Simulation summary

According to r2SCAN+rVV10 with HSE06 band edges, I-4 Ni3P(100) on Fd-3m Si(100), fit 2 (remark: this method failed a lab check: a barrier's change between two metals on one substrate) has an n-type Schottky barrier of 0.685 eV and a p-type Schottky barrier of 0.430 eV.

At the r2SCAN+rVV10 with HSE06 band edges level, the Cmcm SrSn (010)/C2/c Bi2Se3O10 (11-1) interface (remark: this method failed a lab check: a barrier's change between two metals on one substrate) shows an n-type Schottky barrier of 0.285 eV and a p-type Schottky barrier of 4.41 eV.

At the r2SCAN+rVV10 with HSE06 band edges level, the Fm-3m Ag (100)/Pm-3m CsAu (110) interface, fit 2 (remark: this method failed a lab check: a barrier's change between two metals on one substrate) shows an n-type Schottky barrier of -0.0627 eV and a p-type Schottky barrier of 1.13 eV.

At the r2SCAN+rVV10 with HSE06 band edges level, a VS2 contact to phosphorene monolayer (remark: this method failed a lab check: a barrier's change between two contacts, against spectra) shows an n-type Schottky barrier of 1.29 eV and a p-type Schottky barrier of 0.227 eV.

According to r2SCAN+rVV10 with HSE06 band edges, the NiAl (110)–rhombohedral perovskite-structured LaAlO3 (11−20) interface has an n-type Schottky barrier of 1.45 eV.

According to r2SCAN+rVV10 with HSE06 band edges, Ag(001) on YPO4(100) (zircon structure) has an n-type Schottky barrier of 3.41 eV.

At the r2SCAN+rVV10 with HSE06 band edges level, the Fm-3m TaC (100)/Cc BiScO3 (010) interface (remark: this method failed a lab check: a barrier's change between two metals on one substrate) shows an n-type Schottky barrier of 0.502 eV and a p-type Schottky barrier of 3.08 eV.

At the r2SCAN+rVV10 with HSE06 band edges level, Pnnm CuSe2(010) on F-43m BP(110) (remark: this method failed a lab check: a barrier's change between two metals on one substrate) shows an n-type Schottky barrier of 1.08 eV and a p-type Schottky barrier of 0.871 eV.

According to r2SCAN+rVV10 with HSE06 band edges, the Fm-3m LaSb (100)/I-4 BPO4 (100) interface (remark: this method failed a lab check: a barrier's change between two metals on one substrate) has an n-type Schottky barrier of 1.52 eV and a p-type Schottky barrier of 8.12 eV.

According to r2SCAN+rVV10 with HSE06 band edges, the P6_3/mmc Re (0001)/P4_2/nmc HfO2 (101) interface (remark: this method failed a lab check: a barrier's change between two metals on one substrate) has an n-type Schottky barrier of 2.31 eV and a p-type Schottky barrier of 3.99 eV.

At the r2SCAN+rVV10 with HSE06 band edges level, Fm-3m Cu(100) on I4/mmm Sr3Ti2O7(001) (remark: this method failed a lab check: a barrier's change between two metals on one substrate) shows an n-type Schottky barrier of 0.809 eV and a p-type Schottky barrier of 2.64 eV.

According to r2SCAN+rVV10 with HSE06 band edges, Immm Nb3B4(001) on Pnma SnSe(100) (remark: this method failed a lab check: a barrier's change between two metals on one substrate) has an n-type Schottky barrier of -0.272 eV and a p-type Schottky barrier of 1.25 eV.